formula & functional & nearest surface Ru distance from adsorbate O [Å] & nearest surface Ru distance from adsorbate Si [Å] & intramolecular O–Si bond length of the adsorbed species [Å] \\
\hline
SiO/Ru(10$\bar{1}$1) adsorption system & rev-vdW-DF2 & 2.14 & 2.36 & 1.68 \\